Calculated properties

monoclinic Cu2HgSiS2Se2 in C2, boron-for-silicon substitution, 1 in 4 / r²SCAN+D3(BJ)-ATM / substitution energy 1.17 eV
orthorhombic TaRhP in Pnma, arsenic-for-phosphorus substitution, 1 in 8 / r2SCAN meta-GGA / substitution energy 0.99 eV
MAX-phase niobium gallium carbide, lithium-for-gallium substitution, 1 in 8 / r2SCAN meta-GGA / substitution energy 1.42 eV
rhombohedral Co4Ga3Sn in R-3m, antimony-for-tin substitution, 1 in 4 / DFT (PBEsol) / substitution energy 0.32 eV
trigonal La9In3N2 in P-3m1, lead-for-indium substitution (site 2 of 2), 1 in 6 / r²SCAN+rVV10+SOC (remark: doubtful: it includes the strain energy of another functional's geometry) / substitution energy -0.39 eV
tetragonal CaNbPd6 in P4/mmm, magnesium-for-calcium substitution, 1 in 4 / r²SCAN+SOC / substitution energy 0.15 eV
MgLa2MnO6 in R-3, Cu substituting for Mg, 1 in 4 / r²SCAN+rVV10 / substitution energy 5.00 eV
1T-TiS2 in P-3m1, Ag substituting for Ti, 1 in 9 / r²SCAN+D3(BJ) / substitution energy 6.38 eV
monoclinic Au4In5Sn3 in Cm, cadmium-for-indium substitution (site 3 of 5), 1 in 15 / PET-MAD-S 1.6 (machine-learned potential) / substitution energy -0.05 eV
monoclinic Hg6SeTe5 in P2, chlorine-for-tellurium substitution (site 1 of 3), 1 in 10 / r2SCAN meta-GGA / substitution energy -0.20 eV
Ni3Au4 in I4/mmm, Ga substituting for Au (13-fold site), 1 in 20 / PET-OMat-S (machine-learned potential) / substitution energy -0.69 eV
orthorhombic ZrSnS3Se in Imm2, niobium-for-tin substitution, 1 in 4 / MACE-MPA-0 (machine-learned potential) / substitution energy -1.83 eV
trigonal Pb3Ga3Ge2SbO14 in P321, copper-for-lead substitution, 1 in 6 / DFT-LDA (remark: doubtful: it includes the strain energy of another functional's geometry) / substitution energy 2.56 eV
orthorhombic Pt5Al3 in Pbam, thallium-for-aluminum substitution (next to 2 Al and 10 Pt), 1 in 12 / AM05 (remark: doubtful: it includes the strain energy of another functional's geometry) / substitution energy 2.82 eV
cubic HfPdCuGa in F-43m, molybdenum-for-hafnium substitution, 1 in 8 / HSE06 hybrid DFT / substitution energy 2.47 eV
B1 titanium carbide, cobalt-for-titanium substitution, 1 in 16 / DFT (PBEsol) / substitution energy 4.20 eV
tetragonal Ti4RuNi3 in P4/mmm, cobalt-for-ruthenium substitution, 1 in 4 / PET-OMat-S (machine-learned potential) / substitution energy 0.59 eV
tetragonal HfNi4Al3 in P4/mmm, lead-for-aluminum substitution (site 3 of 3), 1 in 12 / DFT (PBEsol) / substitution energy 2.45 eV
orthorhombic aluminum vanadate (AlVO4) in Pnc2, nitrogen-for-oxygen substitution (next to 2 Al and 1 V), 1 in 16 / r²SCAN+D3(BJ)-ATM (remark: doubtful: it includes the strain energy of another functional's geometry) / substitution energy 4.76 eV
Ra2ScWO6 in Fm-3m, Nb substituting for W, 1 in 4 / DFT (PBEsol) / substitution energy -2.26 eV
triclinic Y3Co2Sn3 in P-1, bismuth-for-tin substitution (3-fold site), 1 in 12 / HSE06 hybrid DFT / substitution energy 0.50 eV
monoclinic ZrTaSn2S8 in P2/m, antimony-for-tin substitution (site 2 of 2), 1 in 4 / HSE06+D3(BJ) / substitution energy 1.42 eV
trigonal magnesium orthosilicate (Mg2SiO4) in P-3m1, molybdenum-for-silicon substitution, 1 in 6 / r²SCAN-L (remark: doubtful: it includes the strain energy of another functional's geometry) / substitution energy 4.45 eV
hexagonal K2Mo3As3 in P-6m2, germanium-for-arsenic substitution (site 1 of 2), 1 in 12 / HSE06 hybrid DFT (remark: doubtful: it includes the strain energy of another functional's geometry) / substitution energy 1.18 eV